DFT results

Calculations on Cr$_{5}$Se$_{6}$S$_{2}$ (P$\bar{3}$m1) with r²SCAN yield a compression modulus of 57 GPa.